formula & symmetry & system & theory & remark & result \\
\hline
Sc$_2$WRh$_9$ & P4/mmm & tantalum-for-scandium substitution (Ta$_{\mathrm{Sc}}$), 1 in 8 & BEEF-vdW & doubtful: it includes the strain energy of another functional's geometry & energy of substitution 0.0 eV \\
TaTi$_2$O$_6$ & P4$_2$/mnm & (001) slab, 17.9 Å film & r2SCAN+D3(BJ)-ATM & - & electronic density of states near the Fermi level (within about 0.2 eV) 0.260 states/eV per atom; DOS spin polarization near E$_F$ 89.27 %; maximum local spin moment 0.514 Bohr magnetons \\
Cs2ThI4Br2 & I4/mmm & - & HSE & - & atomic volume 49 Å3/atom \\
Zr$_2$ZnIn & I4/mmm & (100) slab, 10.8 Å film & BEEF-vdW & - & electronic density of states near the Fermi level (within about 0.2 eV) 1.048 states/eV per atom \\
ZrPtSi$_2$ & Cmcm & - & GGA-PBEsol & - & electronic density of states near the Fermi level (within about 0.4 eV) 0.253 states/eV per atom \\
Ag$_9$Cu & P2/m & - & r²SCAN & - & atomic volume 17 Å3/atom \\
Ba$_2$Nb$_5$O$_9$ & P4/mmm & hafnium-for-niobium substitution (Hf$_{\mathrm{Nb}}$) (4-fold site), 10% Hf & r²SCAN & - & electronic density of states near the Fermi level (within about 0.4 eV) 0.211 states/eV per atom \\
YNi$_3$Ga$_2$ & P6/mmm & calcium-for-yttrium substitution (Ca$_{\mathrm{Y}}$) (6-fold site), 1 in 6 & HSE & - & energy of substitution 0.6 eV \\
Y$_8$CoIn$_3$ & P6$_3$mc & neutral yttrium antisite on the indium site (Y$_{\mathrm{In}}$), 24-atom cell & GGA-PBEsol & - & theoretical HOMO-LUMO energy gap ΔE$_{HL}$ 0.000 eV \\
MgBeSe$_2$ & Cm & polonium-for-selenium substitution (Po$_{\mathrm{Se}}$) (next to 1 Be), 1 in 24 & r²SCAN & - & theoretical maximum gap around the Fermi energy 2.834 eV; theoretical HOMO-LUMO energy gap ΔE$_{HL}$ 2.834 eV \\
NbVMo3 & Cmcm & - & BEEF-vdW & doubtful: it includes the strain energy of another functional's geometry & E$_{form}$ -0.1 eV atom⁻¹ \\
ScFeAl$_5$ & P4/mmm & nickel-for-iron substitution (Ni$_{\mathrm{Fe}}$), 1 in 4 & HSE & - & electronic density of states near the Fermi level (within about 0.4 eV) 0.259 states/eV per atom \\